Computed values

Crystal; Space group; System; Functional; Remark; Formation energy [eV]
RhZn15; P312; neutral B interstitial, 48-atom cell, Rh-rich; DFT-PBEsol; doubtful; 2.12
Ge7C; Imm2; Cu_i^{0} center, supercell of 32 atoms, under carbon-rich conditions; DFT-PBEsol; -; 0.72
ordered PdNiGe0.5Si0.5; P4mm; Si_Pd^{0} center (next to 4 Ge, 4 Ni, 4 Pd and 1 Si), 24-atom host supercell, chemical potentials taken from the elemental phases; r2SCAN+rVV10; -; 2.83
LaYNiCu; Amm2; neutral Ni-on-Cu antisite, 24-atom cell, from the pure elements; DFT (LDA); doubtful: it includes the strain energy of another functional's geometry; -0.17
HgNaCsTe2; C2/m; V_Na^{0} center, 30-atom host supercell, chemical potentials taken from the elemental phases; DFT-PBEsol; -; 2.48
ordered InP0.5As0.5; Cc; V_In^{0} center (site 2 of 4), 32-atom host supercell, chemical potentials taken from the elemental phases; DFT (r2SCAN); -; 4.55
Hf4Zr3C2N5; P1; neutral Hf vacancy (site 1 of 4), 42-atom cell, from the pure elements; mBEEF; doubtful: it includes the strain energy of another functional's geometry; 1.93
ZnZr4O2; P2_1/m; V_Zr^{0} center (3-fold site), 28-atom host supercell, chemical potentials taken from the elemental phases; SG4; doubtful: it includes the strain energy of another functional's geometry; 1.58
ordered Cd0.875Hg0.125S0.5Se0.5; P1; V_Cd^{0} center (site 2 of 7), 32-atom host supercell, chemical potentials taken from the elemental phases; rev-vdW-DF2; doubtful: it includes the strain energy of another functional's geometry; 3.51
CdPb2Te3; Immm; Te_Pb^{0} center, 30-atom host supercell, chemical potentials taken from the elemental phases; BLYP; doubtful: it includes the strain energy of another functional's geometry; 1.78
Sn3PdLa4; Pmm2; V_Sn^{0} center (site 3 of 3), 32-atom host supercell, chemical potentials taken from the elemental phases; DFT (r2SCAN); -; 2.21
Zn5HgSe6; P1; V_Zn^{0} center (site 1 of 5), 24-atom host supercell, chemical potentials taken from the elemental phases; r2SCAN+D3(BJ)-ATM; -; 3.51
Nb3SiN; Cmcm; neutral B interstitial, 30-atom cell, from the pure elements; PET-OMat-S (machine-learned potential); -; 1.69
AuYO2; R-3m; V_Au^{0} center, 28-atom host supercell, chemical potentials taken from the elemental phases; DFT (r2SCAN); -; 1.55
RuFeIr4; Pmmm; neutral Ru vacancy, 36-atom cell, from the pure elements; optB88-vdW; doubtful: it includes the strain energy of another functional's geometry; 2.28
Al2HfSc9; P4/mmm; V_Sc^{0} center (site 4 of 4), 24-atom host supercell, chemical potentials taken from the elemental phases; TPSS; doubtful: it includes the strain energy of another functional's geometry; 2.09